With r2SCAN, we obtain for ordered Hf1.5Ti0.5Sb (Immm, orthorhombic) a Hf 5d projected DOS at the Fermi level (states/eV per Hf atom) of 0.49, a Ti 3d projected DOS at the Fermi level (states/eV per Ti atom) of 0.42, a Sb 5s projected DOS at the Fermi level (states/eV per Sb atom) of 0.007 and a Sb 5p projected DOS at the Fermi level (states/eV per Sb atom) of 0.063.